Calculated properties

amorphous Ga-Zn-O with Ga:Zn = 1:1, Ga atom (bonded to 4 O; 3.67 Å from the defect) at interstitial H (charge -1; as a hydroxyl; nearest metals Ga at 2.5 Å, Ga at 2.6 Å, Zn at 2.6 Å, Zn at 2.9 Å and Zn at 3.4 Å) / LAK on r2SCAN geometries (remark: such values missed their lab check; a learned potential made the glass; metals trap two of the electrons; includes a lasting rearrangement of the glass) / quadrupole interaction constant C_Q of the ⁷¹Ga nucleus 16.2 MHz
amorphous In-Ga-Zn-O (In:Ga:Zn = 2:1:2), In atom (bonded to 5 O; 2.73 Å from the defect) at interstitial H (charge +1; as a hydroxyl; nearest metals In at 2.5 Å, In at 2.5 Å, In at 2.7 Å, Zn at 3.0 Å and In at 3.3 Å) / LAK on r2SCAN geometries (remark: such values missed their lab check, which had only other elements; a learned potential made the glass) / indium-115 quadrupolar coupling C_Q 192 MHz
dizirconium silicide (Zr2Si) in I4/mcm, #140, Si randomly substituted for Zr, 6.2 per 100 lattice sites, or 9% of the Zr sites / GGA-PBEsol / crystal density 5.95 g cm⁻³ / volumetric strain with respect to the ideal crystal with an equal number of sites (error bar of at least 0.5 percentage points) -2.1 %
Si(110) with one F bonded to every outermost Si atom, etch step (*Si)(*SiF)SiF2 + Br(g) → (*Si)SiBrF2 + *SiF• (Br• breaking the Si-Si chain bond; once the site has reacted with 1 F2), 1.25 nm² cell / HSE06-D3(BJ)//r2SCAN+rVV10 (remark: not checked against measurements; without the halogen atom's spin-orbit coupling) / energy of reaction, separated reactants to product -1.14 eV
amorphous In-Ga-O with In:Ga = 2:1, O vacancy holding one H (charge +1) / r²SCAN (remark: not checked against measurements; a learned potential made the glass; with the core hole its sign may differ; some sites aren't minima in HSE06; some sites include a lasting rearrangement of the glass) / O 1s initial-state core-level shift, 1σ across 24 sites, per-site mean over O within 4 Å of the defect, relative to the same atoms without the defect 0.10 eV
monocation [Co(C7H5O2)(H2O)5]⁺ in water solution, octahedral, quartet, ligand bound by 1 carboxyl O; ligand, in any protonation state: benzoate / ωB97M-V/SMD//B3LYP-D4 with no outer waters / IAO net charge q(Co) 1.42 e / intrinsic atomic orbital charge on the benzoate ligand -0.77 e / mean IAO charge of the aqua ligands 0.07 e / IAO partial charge of the most positively charged hydrogen atom 0.435 e / Co spin population 2.80
wurtzite gallium nitride in P6_3mc, #186, Mn–F defect pair (Mn_Ga–F_i), charge +1, spin 1, about Cs symmetry, nucleus: Ga with 4 N at 1.93 to 2.02 Å, 3.23 Å from the atom with the most spin / r2SCAN on HSE06 geometries (remark: may be spin-contaminated; the isotropic part lacks core polarization; in a test radical the isotropic part was over 25% off the all-electron value) / gallium-69 contact hyperfine constant 31.8 MHz / Ga-69 dipolar hyperfine constant A_dip (A∥ = A_iso + 2A_dip) 2.42 MHz
Zn4SeS3 in P-43m, #215, Au replacing Zn (Au_Zn), an ordered alloy, with the pure elements as reservoirs / rev-vdW-DF2 with HSE06 band edges (remark: not checked against measurements) / defect formation energy E^f for a mid-gap Fermi level 2.43 eV / most stable charge state with the Fermi level at midgap -1 e